{"compound": "MgNi6As3P", "space_group": "P-6m2, no. 187", "method": "r2SCAN-L", "remark": "doubtful: it includes the strain energy of another functional's geometry", "mixing energy relative to MgNi6As4 and MgNi6P4 in the P-6m2 structure [meV per atom]": -6.733}